Simulation summary

[LDA] In2Al3P4As (R3m), (11-20) surface, 6.0 Å film: electron affinity = 5.0 eV
[PBEsol] GaAlN2 (Cm), (010) surface, 7.9 Å film: electron affinity = 3.7 eV